First-principles data

1. cadmium telluromolybdate (CdMoTeO6) in P-421m, after r2SCAN+rVV10 structural relaxation: r2SCAN0 calculated least direct gap 5.36 eV [expt.: band gap 3.59 eV (tetragonal)]